Simulation summary

tetragonal ZnZr₂ [I4/mmm], (101) slab, film 15.8 angstroms in thickness by DFT-PBE → surface energy per unit area 1.66 J/m2
Hf3ZrCN [Amm2], (010) surface, 3.8 Å film by DFT-PBEsol → surface energy per unit area 2.31 J/m2
rhombohedral ordered Ba₀.₅Ca₀.₅F₂ [R3̄m], (112̄0) slab, film 8.3 angstroms in thickness by PW91 (remark: doubtful: it includes the strain energy of another functional's geometry) → surface energy per unit area 0.31 J/m2
MnFeB2 [Pmc21], (010) surface, 12.1 Å film by DFT-PBEsol → surface energy per unit area 3.50 J/m2
monoclinic Ge₂SiN₄ [P2₁/m], (010) slab, film 4.5 angstroms in thickness by DFT-PBEsol → surface energy per unit area 2.46 J/m2
trigonal K₂PtC₂ [P3̄m1], (112̄0) slab, film 5.1 angstroms in thickness by DFT-PBEsol → surface energy per unit area 0.31 J/m2
orthorhombic ordered Sn₀.₅Si₀.₅O₂ [C222₁], (110) slab, film 10.2 angstroms in thickness by PW91 (remark: doubtful: it includes the strain energy of another functional's geometry) → surface energy per unit area 0.47 J/m2
trigonal CaAl₂PbSi [P3m1], (112̄0) slab, film 4.3 angstroms in thickness by PBE+D3(BJ) (remark: doubtful: it includes the strain energy of another functional's geometry) → surface energy per unit area 0.78 J/m2
trigonal Ga₃AsSb₂ [P3m1], (112̄0) slab, film 8.5 angstroms in thickness by MACE-MPA-0 (machine-learned potential) → surface energy per unit area 0.42 J/m2
CrB-type YSi [Cmcm], (100) slab, film 4.3 angstroms in thickness by DFT-PBE → surface energy per unit area 1.55 J/m2
HfO2 [P42/nmc], (100) surface, 5.3 Å film by DFT (LDA) (remark: doubtful: it includes the strain energy of another functional's geometry) → surface energy per unit area 2.15 J/m2
orthorhombic ordered Ga₀.₂Al₀.₈Sb [Imm2], (100) slab, film 6.5 angstroms in thickness by DFT-PBEsol → surface energy per unit area 0.64 J/m2
rhombohedral Ba₂N [R3̄m], (112̄0) slab, film 8.1 angstroms in thickness by DFT-PBEsol → surface energy per unit area 0.51 J/m2
hexagonal YSi₂ [P6/mmm], (112̄0) slab, film 6.1 angstroms in thickness by PET-MAD-S 1.6 (machine-learned potential) → surface energy per unit area 0.75 J/m2
rhombohedral AgCuBr₂ [R3m], (112̄0) slab, film 4.2 angstroms in thickness by DFT-PBE → surface energy per unit area 0.04 J/m2
monoclinic AuIn₄ [C2/m], (100) slab, film 6.1 angstroms in thickness by r²SCAN+rVV10 (remark: doubtful: it includes the strain energy of another functional's geometry) → surface energy per unit area 0.62 J/m2
WC-type MoN [P6̄m2], (112̄0) slab, film 7.1 angstroms in thickness by DFT-r2SCAN (remark: doubtful: it includes the strain energy of another functional's geometry) → surface energy per unit area 2.09 J/m2
orthorhombic MgCuAl₂ [Cmcm], (001) slab, film 14.2 angstroms in thickness by PBE+D3(BJ) (remark: doubtful: it includes the strain energy of another functional's geometry) → surface energy per unit area 1.85 J/m2
monoclinic Ga₃PAsSb [Cm], (010) slab, film 6.2 angstroms in thickness by PBE+D3(BJ) (remark: doubtful: it includes the strain energy of another functional's geometry) → surface energy per unit area 0.81 J/m2
chalcopyrite CuGaSe₂ [I4̄2d], (110) slab, film 5.9 angstroms in thickness by DFT-PBEsol → surface energy per unit area 0.40 J/m2
orthorhombic WP₂ [Cmc2₁], (010) slab, film 22.4 angstroms in thickness by DFT-PBEsol (remark: doubtful: it includes the strain energy of another functional's geometry) → surface energy per unit area 1.73 J/m2
beta-Si3N4 [P63/m], (0001) surface, 4.4 Å film by r²SCAN+D4 → surface energy per unit area 3.36 J/m2; vs expt.: Si3N4 (phase not stated): mean surface energy 1.8 J/m² (powder, clean, not oxidised)
orthorhombic SrZnO₂ [Pnma], (001) slab, film 11.3 angstroms in thickness by vdW-DF-C09 (remark: doubtful: it includes the strain energy of another functional's geometry) → surface energy per unit area 1.41 J/m2
orthorhombic ordered Zr₀.₅Ti₀.₅Si [Pmc2₁], (010) slab, film 5.1 angstroms in thickness by DFT (LDA) (remark: doubtful: it includes the strain energy of another functional's geometry) → surface energy per unit area 2.61 J/m2